According to DD-PBE0 on HSE06 geometries, the C-N pair (CO–NO) in alpha-Al2O3 (charge 0, spin 1/2, about C1 symmetry, nucleus: Al with 5 O at 1.84 to 2.01 Å and 1 N at 1.92 Å, 2.81 Å from the atom with the most spin) (remark: the isotropic part lacks core polarization) has a ²⁷Al Fermi contact coupling A_iso of 60.9 MHz and a ²⁷Al anisotropic hyperfine constant b (A∥ = a + 2b) of 3.80 MHz. According to rev-vdW-DF2, a 2-atom Co cluster on α-cristobalite SiO2(101) with 4.9 Si-CH3 per nm² (lowest form found, unreacted with the surface) (remark: the same calculation in r2SCAN+rVV10 missed its lab check; rests on an intact structure that is metastable against reacting with the surface; a cluster changed between flat and heaped in this method) has an E_b/n relative to isolated adatoms (positive = attractive) of 1.35 eV, a ΔE for detaching one adatom to infinite separation on the surface of 2.71 eV, a formation energy per atom with respect to bulk metal of 3.48 eV and a cluster binding energy per atom with respect to atoms in vacuum (> 0 if bound) of 1.69 eV. According to a mean-field microkinetic model on RPBE//rev-vdW-DF2 (worse than guessing on published processes), thermal ALD of Rh on Rh(111) using Rh(EtCp)(COD) followed by CH3CH2OH (doses: 10 Pa for 2 s then 100 Pa for 10 s, with 5 s purges, cod: 1,5-cyclooctadiene) (remark: this model missed its lab check; the model has no sink for the precursor's carbon, so any that stays limits growth; no growth of Rh; that may be false, as this functional puts deposition too far uphill) has a net Rh atom uptake per ALD cycle at 100 °C of 0.00 atoms/nm², a net Rh atom uptake per ALD cycle at 200 °C of 0.00 atoms/nm², a net Rh atom uptake per ALD cycle at 300 °C of 0.00 atoms/nm² and a net Rh atom uptake per ALD cycle at 400 °C of 0.00 atoms/nm². At the TASK on r2SCAN geometries level, antimony-doped SiGe (F-43m) with a dopant concentration of 2.2×10²⁰ atoms/cm³ (0.926% of the silicon replaced) (ordered alloy, periodic array of neutral dopants, at the undoped r2SCAN lattice, no spin-orbit coupling) (remark: not checked against measurements) shows an ε_F − ε_c for the undoped host with a jellium background at matched electron concentration of 0.103 eV. According to rev-vdW-DF2, cyclo[CH(SiCl3)CHCHCHCH]* ⟶ (Cp)* + SiCl3* on NbSi2(10-12) with Si termination (remark: not checked against measurements) has a reaction energy relative to isolated adsorbed species, without coadsorbate interactions of -0.27 eV. At the r2SCAN-D4//ωB97X-D3(BJ) level, the gas-phase dissociative ionization e⁻ + SiMe3F → SiMe2F + CH3⁺ + 2 e⁻ (remark: not checked against measurements) shows a 0 K thermochemical threshold energy of 13.89 eV. At the r²SCAN level, the Σ27 (552)[1-10] symmetric tilt grain boundary in fcc Ir (remark: this method missed its lab check) shows a grain boundary energy (γ_gb) of 1.492 J/m² and an excess volume per area, ΔV/A of 0.33 angstrom. According to DD-RSH-CAM, B on In's site in ZnInGaO4 (space group R3m) (remark: the carriers may be the host's own; a charge may not be stable; the host's gap may be too wide) has a (+2/0) thermodynamic transition level above the valence band edge of 1.92 eV and a (+2/0) thermodynamic transition level below the conduction band edge of 2.54 eV. According to transition-state theory on HSE06-D3(BJ)//r2SCAN+rVV10, the reaction Si-H* + MoO2Cl2 → Si-MoO2Cl* + HCl (ligand exchange on a hydrogen-ended surface) on Si(111), with one H on each top Si atom (1.15 nm² cell) (remark: not checked against measurements) has a log rate (base 10, s⁻¹ per free site) with the gas at 1 Torr as the initial state, at 100 °C of -11.0, a log rate (base 10, s⁻¹ per free site) with the gas at 1 Torr as the initial state, at 200 °C of -8.4, a log rate (base 10, s⁻¹ per free site) with the gas at 1 Torr as the initial state, at 300 °C of -6.7, a log rate (base 10, s⁻¹ per free site) with the gas at 1 Torr as the initial state, at 400 °C of -5.5, a log10 of the rate constant in s⁻¹ from the adsorbed state at 100 °C of -5.4 and a log10 of the rate constant in s⁻¹ from the adsorbed state at 200 °C of -1.6. According to rev-vdW-DF2, the reaction Ti(CH3CH(CH3)O)4* + H* → Ti(CH3CH(CH3)O)3* + CH3CH(CH3)OH* on N/Ti-terminated TiN(100) (remark: this method puts whole depositions too far uphill) has a reaction energy relative to isolated adsorbed species, without coadsorbate interactions of 1.48 eV. At the ωB97M-V/SMD//B3LYP-D4 level, the aqueous cleavage of the Ga-O bond of Ga(OH)2(H2O)-OIn(OH)2(H2O) (a cluster model of an oxide of In, Ga, Zn or Sn, such as IGZO or ITO) by oxalic acid (3 further explicit waters, etchant at 1 mol/L, a path on which the metal first binds the new group) (remark: this method missed its lab check; includes the metal's uptake of water; the metal may hold too few waters; forms with a further bridge, which can be much lower, were left out) shows a G(reactant complex) − G(separated reactants) at 25 °C of -7.7 kJ mol⁻¹, a ΔG of TS1 for Ga-O bond formation at 25 °C with respect to the separate reactants of 24.8 kJ mol⁻¹, a Gibbs free energy at 25 °C of intermediate Int1 (after the metal binds a new ligand other than water, before bond cleavage) referenced to the infinitely separated reactants of -52.6 kJ mol⁻¹, a ΔG(separated reactants → TS2) at 25 °C with 2 H transfers in TS2 of -18.7 kJ mol⁻¹, a G_rel of intermediate 2 after coordination of a new non-water ligand to the metal and before bond cleavage (25 °C, reference: separated reactants) of -18.9 kJ mol⁻¹ and a ΔG(TS3, Ga–O cleavage) vs. separated reactants at 25 °C of -9.7 kJ mol⁻¹. At the harmonic transition-state theory on RPBE//rev-vdW-DF2 level, the reaction CH3CH2CH3* → CH3CH2CH2* + H* on Si-terminated PtSi(011) (axes b < a < c) shows a log10 of the site-normalized backward rate constant in s⁻¹ at unit coverages, 300 °C of -7.7 and a log10 of the reactive sticking probability at 300 °C of -17.0.